At the GGA-PBEsol level, adsorbed atomic Br on the (100) surface of cubic Cu (Fm-3m) ((9 -1 1) vicinal without reconstruction, 11.4 Å wide terraces separated by steps running along [011], step-bound Br with bonds to 2 edge Cu and 2 terrace Cu, Br–Br spacing 7.6 Å along the step) shows a height h above the ideal (unrelaxed) step edge of 1.77 Å, a signed horizontal distance from the ideal, unrelaxed step edge (downhill positive) of -1.18 Å and a shortest bromine-copper distance of 2.50 Å.